Calculated properties

ScFeZn2O5 in P6_3mc, No. 186 | r2SCAN+U | largest local moment 3.79 μ_B | saturation magnetisation μ_0M_s 0.00 T | ferromagnetic stabilization energy relative to the lowest competing magnetic order -227.6 meV per magnetic atom
Mg3GaN3 in Cc | r²SCAN | ΔE_f -0.68 eV atom⁻¹
VSeF2 in R-3m, No. 166 | r2SCAN+U+rVV10 | ΔE_f -2.11 eV atom⁻¹
LaCoO3 in P21/m | r2SCAN+U | G-modulus 80 GPa | Young's modulus 207 GPa; vs measured: LaCoO3 (R-3c): Young's modulus 83 GPa (ceramic)
Cu2SiO3 in P2_12_12_1, No. 19 | r²SCAN | calculated minimum direct energy gap 1.98 eV
MnLa2SrO6 in C2/c, No. 15 | r2SCAN+U | net magnetization 0.00 μ_B/atom
Cu2Pd2Mn4N in I4/mmm, No. 139 | r²SCAN | bulk modulus 137 GPa
MgTi3O4 in P-1 | r2SCAN+U | largest local moment 0.89 μ_B | saturation magnetisation μ_0M_s 0.00 T
RuY2LuGdBr5 in P4_2/nnm, No. 134 | r²SCAN | mean atomic volume 29.6 A^3/atom
YCu3O6 in C2/c | r²SCAN | density 5.52 g/cc | decomposition energy ΔE_d (compound minus competing phases) 66 meV/atom | cohesive energy (E_coh) 4.71 eV atom⁻¹
Ag5S3 in P-1, No. 2 | r2SCAN+rVV10 | calculated bandgap energy 0.52 eV
Ga5Cr3Sr in Amm2, No. 38 | r²SCAN | largest local moment 2.77 μ_B | saturation magnetisation μ_0M_s 0.00 T | abs(P(E_F)) 0.00 % | ferromagnetic stabilization energy relative to the lowest competing magnetic order -345.1 meV per magnetic atom
IrSnO4 in P2/m, No. 10 | r2SCAN+rVV10 (remark: the magnetic order is undecided) | largest local moment 0.23 μ_B | saturation magnetisation μ_0M_s 0.00 T | abs(P(E_F)) 0.00 % | ferromagnetic stabilization energy relative to the lowest competing magnetic order -1 meV per magnetic atom
Li3BaCuTe3 in Pmm2 | HSE06 | calculated minimum direct energy gap 1.60 eV
Fe3O2F5 in P2_1/c, No. 14, transition: Néel | HSE06 fit to orders, Monte Carlo | T_N from exchange constants fitted to HSE06 energies of spin configurations 296 K
MgCdO2 in R-3m | HSE06 | calculated bandgap energy 2.93 eV
WCuO4 in I4_1/a, No. 88 | HSE06 | HSE06-calculated average altermagnetic (AM) splitting of opposite-spin bands 0.048 eV
Fe4CsS8 in P1, No. 1 | r²SCAN | largest local moment 3.14 μ_B | saturation magnetisation μ_0M_s 0.01 T | abs(P(E_F)) 6 % | ferromagnetic stabilization energy relative to the lowest competing magnetic order -268.2 meV per magnetic atom
Nb3C2 in Fddd, No. 70 | r²SCAN | G-modulus 120 GPa | Young's modulus 307 GPa
LaMnF6 in Pnma | r2SCAN+U | calculated bandgap energy 2.12 eV
Cd3InCr8AsS15 in Pm, (010) surface | r²SCAN | surface formation energy 0.93 J m-2
Ca2BaP2 in P-3m1, No. 164 | HSE06 | calculated bandgap energy 2.16 eV
CrB-type GaSc | r²SCAN (remark: the magnetic order is undecided) | largest local moment 0.10 μ_B | saturation magnetisation μ_0M_s 0.05 T | abs(P(E_F)) 24 % | ferromagnetic stabilization energy relative to the lowest competing magnetic order 2 meV per magnetic atom
ZrBaSeS2 in Pnma, No. 62 | r2SCAN+rVV10 | net magnetization 0.00 μ_B/atom